Calculated properties

1. amorphous SiO2 slab with an areal density of 4.1 OH per nm², etch step (*O)3Si(OH) + HF(g) + NH3(g) → (*O)2SiF(OH) + *OH + NH3(g) (HF breaking the Si-O back bond, with NH3 as the proton's relay), one Si at the site coordinated before the step to O at 1.60, 1.63, 1.64 and 1.64 Å, 1.45 nm² simulation cell: ωB97M-V//r²SCAN+rVV10 (remark: not checked against measurements; a proton is already shared or passed in the adsorbed state; one patch of a glass that a learned potential made; one site of one small amorphous model; the surface is metastable, as it has a lower form) E_coads of both molecules before reaction (negative if bound) -1.63 eV
2. HfO2 in Pca21, C on O's site next to La on Hf's site, charge 0, spin 1/2, on the O site with 4 Hf at a mean 2.18 Å, about C1 symmetry, nucleus: Hf with 6 O at 1.99 to 2.30 Å and 1 C at 2.17 Å, 2.17 Å from the atom with the most spin: DD-PBE0 on HSE06 geometries (remark: the electron may be partly the host's own) Voronoi spin population of the atom 0.023 electrons